crystal & space group & system & method & remark & result \\
\hline
α-GaN & - & manganese at the gallium position paired with sulfur at the nitrogen position, lowest-energy configuration for each charge state & HSE06 hybrid DFT & not checked against measurements & relaxation volume (charge 0) 15.5 Å³; slope of the formation energy with tensile biaxial strain in the (001) plane (charge 0) -281 meV/%; slope of the formation energy with tensile strain under uniaxial stress along [100] (charge 0, minimum over orientations) -110 meV/%; slope of the formation energy with tensile strain under uniaxial stress along [100] (charge 0, maximum over orientations) -88 meV/% \\
wurtzite AlN & P63mc & Zn on Al's site next to Zr on Al's site, in its lowest form at each charge & HSE06 hybrid DFT & not checked against measurements & relaxation volume (charge +1, Fermi level at the valence band top) 12.3 Å³; relaxation volume (charge +1, Fermi level at the conduction band bottom) 19.3 Å³; slope of the formation energy with tensile biaxial strain in the (001) plane (charge +1, Fermi level at the valence band top) -249 meV/%; slope of the formation energy with tensile strain under uniaxial stress along [100] (charge +1, Fermi level at the valence band top, minimum over orientations) -89 meV/%; slope of the formation energy with tensile strain under uniaxial stress along [100] (charge +1, Fermi level at the valence band top, maximum over orientations) -88 meV/% \\
cubic diamond (C) & - & substitutional boron paired with substitutional beryllium, lowest-energy configuration for each charge state & HSE06 hybrid DFT & - & relaxation volume (charge -1, Fermi level at the valence band top) 5.8 Å³; relaxation volume (charge -1, Fermi level at the conduction band bottom) 5.0 Å³; slope of the formation energy with tensile biaxial strain in the (001) plane (charge -1, Fermi level at the valence band top) -300 meV/%; slope of the formation energy with tensile strain under uniaxial stress along [110] (charge -1, Fermi level at the valence band top, minimum over orientations) -209 meV/%; slope of the formation energy with tensile strain under uniaxial stress along [110] (charge -1, Fermi level at the valence band top, maximum over orientations) -88 meV/% \\
zinc blende InP & - & scandium at the indium position paired with a missing indium atom, most stable configuration on the diffusion path & DFT (PBEsol) & a rival form or path lies close; the same calculation in r2SCAN missed its lab check & relaxation volume (charge -3, Fermi level at the valence band top) -26.4 Å³; relaxation volume (charge -3, Fermi level at the conduction band bottom) -64.9 Å³ \\
Ni₂Al₃ & P3̄m1 & bound N–vacancy pair, with the vacancy on the Al site,, lowest-energy Al site, N coordinated by 4 Al, one Ni atom moved from its own sublattice to the Al sublattice & r2SCAN meta-GGA & rough, from a coarse k-mesh & relaxation volume -4.9 Å³ \\
monoclinic HfO₂ & P2₁/c & nitrogen at the oxygen position paired with tin at the hafnium position, lowest-energy configuration for each charge state & DD-r2SCAN & not checked against measurements & relaxation volume (charge +2, Fermi level at the valence band top) 1.7 Å³; relaxation volume (charge +2, Fermi level at the conduction band bottom) 4.2 Å³ \\
sphalerite (ZnS) & - & silver at the zinc position paired with a missing zinc atom, lowest-energy configuration for each charge state & HSEsol & not checked against measurements & relaxation volume (charge -1, Fermi level at the valence band top) 1.4 Å³; relaxation volume (charge -1, Fermi level at the conduction band bottom) -7.9 Å³; slope of the formation energy with tensile biaxial strain in the (001) plane (charge -1, Fermi level at the valence band top, minimum over orientations) -39 meV/%; slope of the formation energy with tensile biaxial strain in the (001) plane (charge -1, Fermi level at the valence band top, maximum over orientations) 62 meV/%; slope of the formation energy with tensile strain under uniaxial stress along [110] (charge -1, Fermi level at the valence band top, minimum over orientations) -33 meV/%; slope of the formation energy with tensile strain under uniaxial stress along [110] (charge -1, Fermi level at the valence band top, maximum over orientations) 72 meV/% \\
wurtzite ZnO & P63mc & Al on Zn's site next to N on O's site, in its lowest form at each charge & HSEsol & not checked against measurements & relaxation volume (charge 0) -3.1 Å³; slope of the formation energy with tensile biaxial strain in the (001) plane (charge 0) 32 meV/%; slope of the formation energy with tensile strain under uniaxial stress along [100] (charge 0, minimum over orientations) 8 meV/%; slope of the formation energy with tensile strain under uniaxial stress along [100] (charge 0, maximum over orientations) 10 meV/% \\